DFT results

GW (G₀W₀@PBE) run on ordered Hf0.25Ti0.25Zr0.5O2 (space group #111), -1.5% strain applied along the [001] axis finished: calculated min. direct gap = 5.185 eV